Computed values

MoTe2 (molybdenum ditelluride) [P-6m2], 2D sheet, N = 2 layers by HSE06 -> calculated band gap 1.45 eV [experiment: MoTe2 (P63/mmc): optical gap = 1.1 eV (monolayer, direct)]
iron arsenide Fe3As [P63/mmc], (0001) slab, 4.2 Å thick by HSE06 -> calculated band gap 0.00 eV
Ba4Cu8TeSe7 [Pm] by PBEsol -> calculated band gap 0.47 eV
Ru2NiAl3 intermetallic [P4/mmm], (110) slab, 6.3 Å thick by HSE06 -> calculated band gap 0.00 eV
lanthanum gold sulfide La3AuS6 [P-1], (110) slab, 7.1 Å thick by r²SCAN -> calculated band gap 1.10 eV
Gd2Tl intermetallic [P63/mmc], (11-20) slab, 5.4 Å thick by HSE06 -> calculated band gap 0.00 eV
B4PAsSb2 [R3m], (11-20) surface, 3.5 Å film by LDA -> calculated band gap 1.25 eV
iron rhodium germanide FeRh2Ge, (100)-cut slab, ≈8-Å-thick layer with the outermost Fe substituted by Mn, indices in the ordered crystal's lattice basis by HSE12 -> calculated band gap 0.00 eV
nickel indium antimonide Ni4InSb [Cmcm], (010) slab, 8.7 Å thick by v2-sregTM -> calculated band gap 0.00 eV
ZrNi2Sn intermetallic [Fm-3m], (110) slab, 8.8 Å thick by r²SCAN -> calculated band gap 0.00 eV [experiment: bulk ZrNi2Sn (Heusler, Fm-3m): band gap = 0 eV (a metal, no gap)]
VNi intermetallic, (110)-cut slab, slab thickness ca. 9 Å, Miller indices {100} in the underlying cubic lattice, Pd substitution at the outermost Ni positions by r²SCAN -> calculated band gap 0.00 eV
Tl5F3Br2 (010) surface [C2/m], 4.3 Å thick by HSE06 -> calculated band gap 4.26 eV
In3P2As [Pmm2] by HSE06 -> calculated band gap 1.05 eV
sodium copper zirconium telluride NaCuZrTe3 [Pnma], (001) slab, 5.4 Å thick by HSE06 -> calculated band gap 1.24 eV
Ti2Ag intermetallic [I4/mmm], (100) slab, 4.4 Å thick by HSE06 -> calculated band gap 0.00 eV
Mg5TiIr6 [Immm], (001) surface, 19.5 Å film by r²SCAN -> calculated band gap 0.00 eV